At the harmonic transition-state theory on RPBE//rev-vdW-DF2 level, the reaction Cu(hfac)(vtms)* → Cu(vtms)* + hfac* on Al-terminated θ-CuAl2(001) precovered with 1.6 CH3CH(CH2)CH3 per nm² (1.83 nm² cell, hfac: hexafluoroacetylacetonate, vtms: vinyltrimethylsilane, SiC5H12) (remark: the layer has a lower arrangement that the search missed; may be too fast, as any rise to the separated fragments isn't counted) shows a log10 of the forward rate constant in s⁻¹ (200 °C) of 9.2, a log10 of the forward rate constant in s⁻¹ (300 °C) of 9.8, a log10 of the forward rate constant in s⁻¹ (400 °C) of 10.3 and a log10 of the reaction probability per collision from the gas (300 °C, if the layer doesn't block it) of -1.2.
According to LAK on r2SCAN geometries, a Zn atom (bonded to 3 O and 1 H; to 4 O without the defect; 1.65 Å from the defect) at an O vacancy holding one H (charge +1; as H on metal; the missing O was bonded to 3 Zn; nearest metals Zn at 1.7 Å, Zn at 1.8 Å, Zn at 2.7 Å, Zn at 2.9 Å and Zn at 3.2 Å) in amorphous In-Zn oxide (In:Zn = 1:2) (remark: such values missed their lab check; a learned potential made the glass) has a quadrupole coupling C_Q of ⁶⁷Zn of 10.9 MHz.
At the PBE0-D3(BJ)//ωB97X-D3(BJ) level, the gas-phase reaction MoO2(acac)2 + cyclo[NHSiH2NHSiH2] → MoO2(cyclo[NSiH2NHSiH2])(acac) + Hacac (second reactant: a molecular model of a silazane ring of two Si; surface modeled: silicon nitride; Hacac: acetylacetone (enol), acac: acetylacetonate) (remark: not checked against measurements; a structure keeps a stray imaginary mode) shows a reaction enthalpy at 298 K of 25.8 kJ/mol.
According to PW6B95-D3(BJ)//ωB97X-D3(BJ), the reactant complex (RC) for the ligand-exchange reaction RhF6 + SiCl4 → RhClF5 + SiCl3F in the gas phase (2S + 1 = 4) (remark: not checked against measurements) has an enthalpy at 298 K relative to the separated reactants of -64.1 kJ/mol.
At the RPBE on rescaled r2SCAN geometries level, a freestanding (111) thin film (t = 0.87 nm) of TiSi2 [Fddd] (a < b < c setting, 14 atomic layers, Si-terminated on both faces with the cut 0.28 Å above the next Si layer, ordered H adlayer of 4.4 atoms/nm² on the top face, 300 K, current along [1-10]) (remark: not checked against measurements; for the clean film: partly reconstructed from the ideal cut) shows a ratio to the clean film's ballistic conductance (along the same crystal direction) of 0.740.
At the DFT (PBEsol) level, the band of the C-H stretch of CH bonded to two C and N (2 modes per cell) at the reacting site after the step SiH3(NiPr2) → SiH3* + NiPr2* on bare Mo(110) (1.1 nm² cell) (remark: such values missed their lab check in r2SCAN+rVV10; the product may have lower forms) shows a harmonic wavenumber (intensity-weighted mean) of 2555 cm-1.
According to DD-r2SCAN, the Si-W pair (Si_Hf–W_Hf) in HfZrO4 [Pc] (atomically ordered alloy, global-minimum geometry for each charge state q) (remark: not checked against measurements) has a lowest principal value of the elastic dipole (positive if it expands the crystal) (charge +2, Fermi level at the valence band top) of -20.6 eV, a middle principal value of the elastic dipole (positive if it expands the crystal) (charge +2, Fermi level at the valence band top) of -8.1 eV and a highest principal value of the elastic dipole (positive if it expands the crystal) (charge +2, Fermi level at the valence band top) of 6.7 eV.
At the RPBE at r2SCAN's lattice level, the N-H pair (N_C–H_i) in C [Fd-3m] (charge +1, C3v symmetry, local vibrational mode: the only one, mainly a stretch of N-H) (remark: rough, as the stretch pulls hard on its neighbours) shows a harmonic wavenumber of 2627 cm-1.
At the ωB97M-V/SMD//B3LYP-D4 with no outer waters level, aqueous-phase [Sc(NH2O)(H2O)5]2+ (distorted pentagonal bipyramidal, singlet, ligand bound by 1 O on N and 1 amine N; ligand, in any protonation state: hydroxylamine) shows a HOMO energy of -9.982 eV, a LUMO energy (may be a diffuse state) of 0.369 eV, a continuum solvation energy of -900.3 kJ/mol and a dipole moment (about the center of mass) of 9.35 D.
At the PBEsol on r2SCAN geometries level, interstitial In in amorphous TiSi (optimized from starting points in the largest free-volume pockets, avg. over sites) (remark: the same calculation in r2SCAN missed its lab check; a learned potential made the glass; other atoms move most in some hops; some hops end in hardly any well; single hops understate the barrier to diffusion) shows a barrier of the easiest single hop of 1.71 eV and a solution energy at the easiest hop's saddle (against bulk In) of 3.18 eV.
According to r2SCAN meta-GGA, diamond (Fd-3m) with As on 3.12% of the C sites (5.5×10²¹ cm⁻³) (periodic array of neutral dopants, at the undoped r2SCAN lattice, no spin-orbit coupling) (remark: not checked against measurements) has a dopant scattering potential for electrons (rms matrix element times cell volume, between states 1.25 Å⁻¹ apart and 0.34 eV from the band edge) of 14 eV Å³.
At the HSE06 hybrid DFT level, the Ga-Te pair (Ga_As–Te_As) in GaAs (charge 0, spin 1/2, about Cs symmetry, nucleus: As with 4 Ga at 2.46 to 2.47 Å, 3.99 Å from the atom with the most spin) (remark: the isotropic part lacks core polarization; in a test radical the isotropic part was over 25% off the all-electron value) shows a principal ⁷⁵As hyperfine value (smallest in size) of 30.0 MHz, a principal ⁷⁵As hyperfine value (middle in size) of 33.3 MHz and a principal ⁷⁵As hyperfine value (largest in size) of 102 MHz.
According to rev-vdW-DF2, Ga in place of one Sc atom 2.6 Å below the Sc-terminated ScSi(010) surface (axes c < a < b) (remark: this method missed its lab check on pure metals; run without spin, though it may be magnetic; reference state: run without spin, though it may be magnetic) has a segregation energy (from the like site 4.8 Å deep, negative if this site is favored) of -0.06 eV.
According to harmonic transition-state theory on rev-vdW-DF2, the reaction Si3H8* → SiH3SiHSiH3* + H* on Si-terminated MnP-type RhSi(011) (axes b < a < c) precovered with 4.4 CH2CHCH2 per nm² (simulation cell of 1.58 nm² in the surface plane) (remark: this method missed its lab check on clean surfaces' barriers; the saddle has no imaginary mode on a rigid slab; the barrier may be too low, as DFT didn't follow the whole path) has a log10 of the forward rate constant in s⁻¹ (200 °C) of -1.2, a log10 of the forward rate constant in s⁻¹ (300 °C) of 1.0, a log10 of the forward rate constant in s⁻¹ (400 °C) of 2.6 and a log10 of the reaction probability per collision from the gas (300 °C, if the layer doesn't block it) of -12.0.
According to RPBE on r2SCAN geometries, Zn on Ta's site in Ta2N [P-31m] (rich limits set by the pure elements or spontaneous vacancies, ignoring other compounds) (remark: not checked against measurements) has a solution energy (Ta-rich, Zn from bulk Zn) of 2.18 eV and a solution energy (N-rich, Zn from bulk Zn) of 1.00 eV.
At the r2SCAN meta-GGA level, a Ga atom (with a share of the trapped electrons; neighbours O at 1.89, 1.94 and 1.95 Å; nearest metal In at 2.62 Å; 2.57 Å from the defect) at interstitial H (charge -1; as a hydroxyl; nearest metals In at 2.5 Å, Ga at 2.6 Å, Ga at 2.6 Å, In at 3.0 Å and Ga at 3.2 Å) in amorphous In-Ga oxide (In:Ga = 1:5) (remark: not checked against measurements; a learned potential made the glass; metals trap two of the electrons, and in HSE06 such forms are almost never as stable as charge +1; without the cell's charged background, about 0.2 eV higher per unit of positive charge; with the core hole its sign may differ) shows an initial-state Ga 1s binding-energy shift (relative to its element's mean in the defect-free film) of 0.17 eV and an initial-state Ga 1s binding-energy shift (relative to the same atom without the defect) of -0.08 eV.
At the HSE06 on r2SCAN geometries level, an In atom (with a share of the trapped electrons; neighbours O at 2.17, 2.21, 2.28, 2.29 and 2.33 Å; nearest metal In at 2.84 Å; 3.04 Å from the defect) at interstitial H (charge -1; as a hydroxyl; nearest metals Zn at 2.5 Å, In at 2.7 Å, In at 2.8 Å, In at 3.0 Å and Zn at 3.1 Å) in non-crystalline In–Ga–Zn oxide with [In]:[Ga]:[Zn] = 2:1:2 (remark: such values missed their lab check, which had only other elements; a learned potential made the glass; metals trap two of the electrons, and in HSE06 such forms are almost never as stable as charge +1; includes a lasting rearrangement of the glass) shows a quadrupole coupling C_Q of ¹¹⁵In of -111 MHz and a field-gradient asymmetry η of 0.45.
At the TASK level, a Si vacancy near the 4H-SiC/nitrided SiO2 interface, polar faces (0.6 Å into the 4H-SiC from interface 1, the Si face, (0001), of 4H-SiC against nitrided SiO2, at a site bonded to 3 C + 1 N) (remark: one site in one model; the same calculation in HSE06 missed its lab check) shows an effective correlation energy U (charge -3) of 0.57 eV.
At the HSE06 on r2SCAN geometries level, an O atom (bonded to 1 In, 1 Ga and 2 Zn; 2.84 Å from the defect) at an O vacancy holding one H (charge +1; as H on metal; the missing O was bonded to 3 In and 1 Zn; nearest metals In at 2.0 Å, Zn at 2.0 Å, In at 2.3 Å, In at 2.4 Å and Ga at 3.2 Å) in non-crystalline In–Ga–Zn oxide with [In]:[Ga]:[Zn] = 2:1:1 (remark: such values missed their lab check; a learned potential made the glass) shows a quadrupole coupling C_Q of ¹⁷O of 4.22 MHz.
At the PBEsol on HSE06 geometries level, Ga on Si's site next to interstitial F in 4H-SiC [P63mc] (4H polytype, charge -1, spin 1/2, on the hexagonal site of Si, about C1 symmetry, nucleus: Si with 1 F at 1.79 Å and 4 C at 1.89 to 1.94 Å, 1.89 Å from the atom with the most spin) (remark: this charge is never the stable one; the isotropic part lacks core polarization) shows an isotropic ²⁹Si hyperfine coupling a of 17.9 MHz and an axial ²⁹Si hyperfine coupling b (A∥ = a + 2b) of 0.67 MHz.
According to PBEsol on HSE06 geometries, C on O's site next to interstitial Cu in alpha-Al2O3 [R-3c] (charge +1, spin 1, about C1 symmetry, nucleus: Cu with 1 C at 1.89 Å, 5 O at 1.98 to 2.11 Å and 2 Al at 2.21 to 2.27 Å, part of the defect, 1.89 Å from the atom with the most spin) (remark: transition-metal guests' couplings missed their lab check; the orbital term is left out, and may be large) has an axial ⁶³Cu hyperfine coupling b (A∥ = a + 2b) of 89.2 MHz.
According to DFT-LDA, AlN in the wurtzite structure with 12.5% Mg and 12.5% Hf cation substitution and with doped and dopant-free cation planes alternating along c (mechanically free, Al36Mg6Hf6N48 cell, homogeneous polarity inversion along the layered hexagonal pathway) (remark: the same calculation in r2SCAN+rVV10 missed its lab check; real films switch at far lower fields) has an intrinsic coercive field from the path's steepest slope (forward) of 18.7 MV/cm and an intrinsic coercive field from the path's steepest slope (backward) of 18.7 MV/cm.
At the LAK on r2SCAN geometries level, an In atom (neighbours O at 2.06, 2.08, 2.09, 2.16 and 2.19 Å; nearest metal In at 3.13 Å; 2.45 Å from the defect) at an O vacancy (charge +2; the missing O was bonded to 3 In; nearest metals In at 2.4 Å, In at 2.6 Å, In at 2.8 Å, In at 2.8 Å and Ga at 2.9 Å) in amorphous indium gallium oxide with an atomic In:Ga ratio of 3:1 (remark: such values missed their lab check, which had only other elements; a learned potential made the glass) shows a quadrupole coupling C_Q of ¹¹⁵In of 220 MHz and a field-gradient asymmetry η of 0.62.
At the LAK on r2SCAN geometries level, a Zn atom (neighbours O at 1.91, 1.91 and 2.01 Å; H at 1.70 Å; nearest metal In at 2.97 Å; 1.7 Å from the defect) at interstitial H (charge -1; as H on metal; nearest metals Zn at 1.7 Å, In at 1.9 Å, In at 2.2 Å, In at 2.8 Å and In at 3.2 Å) in non-crystalline In–Ga–Zn oxide with [In]:[Ga]:[Zn] = 3:1:2 (remark: such values missed their lab check; a learned potential made the glass; usually not the lowest form at this charge) shows a quadrupole coupling C_Q of ⁶⁷Zn of 24.5 MHz and a field-gradient asymmetry η of 0.63.